* Ta6TiC7 (space group R-3m): GGA-PBEsol bulk modulus K 331 GPa
* CsRb3Pd2H4 (space group Amm2): r²SCAN bulk modulus K 16 GPa
* Sr2AgPdNi2Au6 (space group C2): MACE-MPA-0 (machine-learned potential) bulk modulus K 84 GPa
* Ta3VCr2Co2 (space group I4mm): GGA-PBEsol bulk modulus K 241 GPa
* HgTeSe2 (space group C2/m): rVV10 bulk modulus K 32 GPa
* Nb6WMo5 (space group Immm): PET-MAD-S 1.6 (machine-learned potential) bulk modulus K 150 GPa
* Cd2ZnTe3 (space group C2): bond-order (force field) bulk modulus K 41 GPa
* CaYAl2Si2 (space group C2/m): r²SCAN bulk modulus K 71 GPa
* SrZn2Sb2O8 (space group P-3): MACE-MPA-0 (machine-learned potential) bulk modulus K 67 GPa
* ScWN3 (space group P21/m): MACE-MPA-0 (machine-learned potential) bulk modulus K 103 GPa
* Li2BaAsP (space group Fmm2): r²SCAN bulk modulus K 44 GPa
* rock-salt NbC (space group Fm-3m): PET-OMat-S (machine-learned potential) bulk modulus K 283 GPa; vs experiment: bulk modulus = 311 GPa (NaCl type)
* In4Ga4N7As (space group Pm): GGA-PBEsol bulk modulus K 131 GPa
* RbAgI2 (space group I-4m2): GGA-PBEsol bulk modulus K 19 GPa
* TiPtS3Se (space group Cm): rVV10 bulk modulus K 43 GPa
* Zr2CoPt (space group Pmc21): GGA-PBEsol bulk modulus K 166 GPa
* Hf2Ta3NbW2Si4 (space group Pm): r²SCAN bulk modulus K 215 GPa
* Ti3Si2Ge4 (space group C2): PET-MAD-S 1.6 (machine-learned potential) bulk modulus K 114 GPa
* Sr3Pd2Sn3 (space group C2/m): GGA-PBEsol bulk modulus K 44 GPa
* Fe2P-type Pt2Ge (space group P-62m): r²SCAN bulk modulus K 192 GPa
* CuCd2GaTe2S2 (space group C2): PET-OMat-S (machine-learned potential) bulk modulus K 49 GPa
* Mg2Cd2SeTe3 (space group Amm2): GGA-PBEsol bulk modulus K 41 GPa
* Mn3Co2IrSi6 (space group C2/m): MACE-MPA-0 (machine-learned potential) bulk modulus K 247 GPa
* Ni3Cu4 (space group C2/m): PET-OMat-S (machine-learned potential) bulk modulus K 172 GPa
* MoPd3 (space group I4/mmm): SevenNet-0 (machine-learned potential) bulk modulus K 195 GPa
* BaAgCrTe3 (space group P21/m): GGA-PBEsol bulk modulus K 41 GPa
* La6RhSn2 (space group P-62m): PET-OMat-S (machine-learned potential) (remark: doubtful: it relaxed to a cell whose proportions differ from the given one's by over 8%) bulk modulus K 44 GPa
* Ta7Cr6 (space group R-3m): GGA-PBEsol bulk modulus K 237 GPa
* Sr3V2O5H2 (space group Immm): GGA-PBEsol (remark: not the ground state) bulk modulus K 117 GPa
* Cs2MgSn (space group Cmcm): GGA-PBEsol bulk modulus K 12 GPa
* ordered Ta0.5Nb1.5Ga (space group Amm2): PET-OMAD-S (machine-learned potential) bulk modulus K 158 GPa
* CaMgLa4Zn6 (space group I4/mmm): r²SCAN bulk modulus K 44 GPa